the MoN₃W₂(010) surface (space group Cm) (8.6 Å thick) was studied in PBE, where its mean nearest-neighbor separation equals 2.122 angstrom, its vertical distance between the film's topmost and bottommost nuclei equals 7.086 angstrom and its separation of the closest pair of atoms equals 2.077 angstrom. Within PBEsol, LiNa₂Te₃Tl (space group P4/mmm) is found to have a bulk modulus B of 28 GPa. Within LDA, AlN₄ScY₂ (space group R3m) (remark: doubtful: it includes the strain energy of another functional's geometry) is found to have a formation enthalpy of -1.8 eV/atom. GaH₂O₄Y (space group Pm) was studied in PBE, where its εs equals 19.